With LAK on r²SCAN geometries, we obtain for an O atom (bonded to 2 Ga and 1 Zn; 3.56 Å from the defect) at an O vacancy with one H 4.8 Å away (charge -1; as H on metal; the missing O was bonded to 1 In and 2 Zn; the metals nearest to the vacant site are In at 1.4 Å, Zn at 2.0 Å, Zn at 2.5 Å, Zn at 3.1 Å and Zn at 3.3 Å) in a-In–Ga–Zn–O with cation ratio In:Ga:Zn = 1:1:2 (remark: such values missed their lab check; a learned potential made the glass; metals trap two of the electrons, and in HSE06 such forms are almost never as stable as charge +1) a ¹⁷O C_Q of 4.62 MHz.